First-principles data

crystal  case  theory  remark  result
pseudomorphic Al0.25Ga0.75N on GaN(0001)  Ga atom (bonded to 3 N at 1.95 to 2.00 Å; 1.9 Å from the defect's centre; 0.9 Å into the GaN from the interface at the Ga face (0001) of GaN) at an N vacancy (charge 0; spin moment 1 μB; 1.6 Å into the GaN from the interface at the Ga face (0001) of GaN) in a stack  PBEsol ΔSCF on HSE06 geometries  atoms' shifts narrowly missed their lab check; one small model of the interface; the alloy is an ordered stand-in  initial-state Ga 2p binding energy shift relative to the same atom in the defect-free structure 0.34 eV; final-state contribution to the Ga 2p core-level shift relative to the same atom without the defect -0.56 eV
Si3N4 on the polar faces of GaN  Ga atom (bonded to 4 N at 1.87 to 1.99 Å; 3.0 Å from the defect's centre; 1.4 Å into the GaN from the interface at the N face (000-1) of GaN) at a Si dangling bond (backed by three N) (charge 0; spin moment 1 μB; 1.0 Å into the amorphous Si3N4 from the interface at the N face (000-1) of GaN) in a stack  PBEsol ΔSCF on HSE06 geometries  atoms' shifts narrowly missed their lab check; one small model of the interface  ΔE_init(Ga 2p) relative to the mean binding energy inside defect-free GaN 0.01 eV; screening contribution to the Ga 2p core-level shift, referenced to the average inside the GaN without the defect -0.01 eV